crystal & space group & functional & remark & alloy formation enthalpy from the I-42d parent compounds HgZnS2 and HgZnSe2 [meV per atom] \\
\hline
HgZnSeS & Cc & MS-B86bl & doubtful: it includes the strain energy of another functional's geometry & 4.006 \\
monoclinic Zn2Hg2Se3S & No. 5 & MS-B86bl & doubtful: it includes the strain energy of another functional's geometry & 3.312 \\